Computed values

Crystal & Symmetry & System & Functional & Remark & Result \\
\hline
α-quartz silicon(IV) oxide & - & F$_{\mathrm{O}}$-Mg$_{\mathrm{Si}}$ complex, charge 0, spin 1/2, about C1 symmetry, nucleus: Si with 4 O at 1.59 to 1.67 Å, 1.67 Å from the atom with the most spin & r2SCAN on HSE06 geometries & HSE06, which gave the structure, may spread the hole too far & net spin on the atom (in its Voronoi cell) -0.011 electrons \\
elemental silicon & - & Tc$_{\mathrm{i}}$, charge 0, spin 1/2, about D2d symmetry, nucleus: Si with 4 Si at 2.35 to 2.39 Å and 1 Tc at 2.74 Å, 2.74 Å from the atom with the most spin, mean of 4 alike & r2SCAN on HSE06 geometries & sensitive to the k-mesh & net spin on the atom (in its Voronoi cell) 0.002 electrons \\
4H-carborundum & P6$_{3}$mc, No. 186 & V$_{\mathrm{C}}$, 4H polytype, charge -1, spin 1/2, on the quasi-cubic site of C, about Cs symmetry, nucleus: Si with 4 C at 1.88 to 1.90 Å, 3.11 Å from the atom with the most spin, mean of 2 alike & DD-PBE0 on HSE06 geometries & - & net spin on the atom (in its Voronoi cell) 0.019 electrons \\
monoclinic hafnium(IV) oxide & P2$_{1}$/c, No. 14 & Ti$_{\mathrm{Hf}}$, charge +1, spin 1/2, about C1 symmetry, nucleus: Hf with 7 O at 2.03 to 2.27 Å, 2.27 Å from the atom with the most spin & DD-PBE0 on HSE06 geometries & - & net spin on the atom (in its Voronoi cell) -0.010 electrons \\
indium monophosphide & - & V$_{\mathrm{In}}$-V$_{\mathrm{P}}$ complex, charge -1, spin 1/2, about C3v symmetry, nucleus: P with 4 In at 2.53 to 2.61 Å, 2.53 Å from the atom with the most spin, mean of 6 alike & PBEsol on HSE06 geometries & this charge is never the stable one & net spin on the atom (in its Voronoi cell) 0.019 electrons \\
β-Si3N4 & P63/m & As on N's site, charge +1, spin 1/2, on the N site with 3 Si at a mean 1.73 Å, about C3h symmetry, nucleus: Si with 3 N at 1.70 to 1.71 Å and 1 As at 2.18 Å, 2.18 Å from the atom with the most spin, mean of 3 alike & PBEsol on HSE06 geometries & this charge is never the stable one & net spin on the atom (in its Voronoi cell) 0.016 electrons \\
zinc-blende SiGe & F-43m & P on Ge's site next to a vacancy of Si, an ordered alloy, charge -1, spin 1, about C3v symmetry, nucleus: Si with 4 Ge at 2.40 to 2.43 Å, 2.43 Å from the atom with the most spin, mean of 6 alike & HSE06 & the ground state is unsure & net spin on the atom (in its Voronoi cell) 0.061 electrons; net s spin on the atom (in its PAW sphere) 0.004 electrons; net p spin on the atom (in its PAW sphere) 0.018 electrons; net d spin on the atom (in its PAW sphere) 0.003 electrons \\
sinoite (disilicon dinitride oxide) & - & V$_{\mathrm{N}}$, charge +2, spin 1/2, about C1 symmetry, nucleus: Si with 1 O at 1.67 Å and 3 N at 1.71 to 1.72 Å, 5.17 Å from the atom with the most spin & r2SCAN on HSE06 geometries & this charge is never the stable one & net spin on the atom (in its Voronoi cell) 0.004 electrons \\
monoclinic zirconium(IV) oxide & - & Ti$_{\mathrm{Zr}}$, charge -2, spin 1, about C1 symmetry, nucleus: Ti with 7 O at 2.15 to 2.35 Å, part of the defect and with the most spin & HSE06 & - & net spin on the atom (in its Voronoi cell) 1.582 electrons; net s spin on the atom (in its PAW sphere) 0.008 electrons; net p spin on the atom (in its PAW sphere) 0.011 electrons; net d spin on the atom (in its PAW sphere) 1.483 electrons \\
gallium monoarsenide & - & V$_{\mathrm{As}}$, charge 0, spin 1/2, about Cs symmetry, nucleus: Ga with 4 As at 2.45 to 2.46 Å, 4.14 Å from the atom with the most spin, mean of 2 alike & r2SCAN on HSE06 geometries & this charge is never the stable one & net spin on the atom (in its Voronoi cell) 0.027 electrons \\
indium gallium zinc oxide & P2/m, No. 10 & Co$_{\mathrm{Ga}}$, Ga and Zn ordered in rows, charge +1, spin 3/2, about Cs symmetry, nucleus: Ga with 5 O at 1.86 to 2.14 Å, 3.32 Å from the atom with the most spin, mean of 2 alike & DD-PBE0 on HSE06 geometries & the ground state is unsure & net spin on the atom (in its Voronoi cell) 0.005 electrons \\
HfSiO4 & I41/amd & Ge on Hf's site, charge -1, spin 1/2, about C2v symmetry, nucleus: Hf with 8 O at 2.10 to 2.26 Å, 6.59 Å from the atom with the most spin, mean of 4 alike & DD-PBE0 on HSE06 geometries & this charge is never the stable one & net spin on the atom (in its Voronoi cell) 0.001 electrons \\